DFT results

| crystal | case | functional | remark | result |
|---|---|---|---|---|
| gaseous Hf(NMe2)3(OH) | name: tris(dimethylamido)(hydroxo)hafnium | PBE0-D3(BJ)//ωB97X-D3(BJ) | not checked against measurements; more diffuse functions might bind the anion more; the ion is at best metastable | adiabatic electron affinity -0.54 eV; anion vertical detachment energy 0.32 eV |
| gaseous CuCl(thf) | name: chloro(tetrahydrofuran)copper | PBE0-D3(BJ)//ωB97X-D3(BJ) | not checked against measurements | adiabatic electron affinity (the anion is in loosely held pieces) 0.31 eV; anion vertical detachment energy (the anion is in loosely held pieces) 1.76 eV |
| gaseous CF2ClCF2Cl | name: 1,2-dichlorotetrafluoroethane | CCSD(T)//ωB97X-D3(BJ) | not checked against measurements | adiabatic electron affinity (the anion is much stretched) 0.65 eV; anion vertical detachment energy (the anion is much stretched) 2.87 eV |
| gaseous C2F5CN | name: pentafluoropropionitrile | PBE0-D3(BJ)//ωB97X-D3(BJ) | not checked against measurements | adiabatic electron affinity (the anion is much stretched) 0.55 eV; anion vertical detachment energy (the anion is much stretched) 3.14 eV |
| gaseous Cu(acac)(OH2) | name: (acetylacetonato)(aqua)copper | B2GP-PLYP-D3(BJ)//ωB97X-D3(BJ) | not checked against measurements | adiabatic electron affinity (the anion is in loosely held pieces) 0.07 eV; anion vertical detachment energy (the anion is in loosely held pieces) 1.19 eV |
| gaseous HfCl2(OSiH3) | name: dichloro(siloxo)hafnium | ωB97M-V//ωB97X-D3(BJ) | not checked against measurements | adiabatic electron affinity 1.18 eV |
| gaseous CF2=CFCH=CH2 | name: 1,1,2-trifluoro-1,3-butadiene | PBE0-D3(BJ)//ωB97X-D3(BJ) | this method's mean absolute error is over its lab check's limit | adiabatic electron affinity 0.11 eV |
| gaseous TeF5 | name: tellurium pentafluoride | B2GP-PLYP-D3(BJ)//ωB97X-D3(BJ) | - | adiabatic electron affinity 5.29 eV |
| gaseous SiH3SiHN(CH(CH3)2)2 | - | ωB97M-V//ωB97X-D3(BJ) | not checked against measurements | adiabatic electron affinity 1.53 eV |
| gaseous NH2OH | name: hydroxylamine | PBE0-D3(BJ)//ωB97X-D3(BJ) | not checked against measurements; the ion is at best metastable | adiabatic electron affinity (the anion is in loosely held pieces) -0.15 eV; anion vertical detachment energy (the anion is in loosely held pieces) 2.51 eV |
| gaseous HfEt(NMe2) | name: (dimethylamido)(ethyl)hafnium | CCSD(T)//ωB97X-D3(BJ) | not checked against measurements; the spin-orbit correction may lower a closed shell slightly too much; more diffuse functions might bind the anion more | adiabatic electron affinity 0.15 eV |
| gaseous NO3 | name: the neutral radical of the nitrato ligand | ωB97M-V//ωB97X-D3(BJ) | - | adiabatic electron affinity 4.04 eV |
| gaseous Si(OMe)3(O2CH) | name: (formato)trimethoxysilane | PBE0-D3(BJ)//ωB97X-D3(BJ) | not checked against measurements; the ion is at best metastable | adiabatic electron affinity -0.30 eV; anion vertical detachment energy 2.09 eV |
| gaseous COS | name: carbonyl sulfide | PBE0-D3(BJ)//ωB97X-D3(BJ) | not checked against measurements; the ion is at best metastable | adiabatic electron affinity 0.05 eV; anion vertical detachment energy 1.56 eV |
| gaseous SiH2(NHMe2) | name: (dimethylamine)dihydridosilicon | B2GP-PLYP-D3(BJ)//ωB97X-D3(BJ) | not checked against measurements; the ion is at best metastable; a dipole-bound anion wouldn't show in this basis | adiabatic electron affinity (the anion is in loosely held pieces) -0.07 eV |
| gaseous AlCl2(Me-amd) | name: dichloro(N,N'-dimethylacetamidinato)aluminium | ωB97M-V//ωB97X-D3(BJ) | not checked against measurements; the ion is at best metastable; a dipole-bound anion wouldn't show in this basis | adiabatic electron affinity -0.11 eV |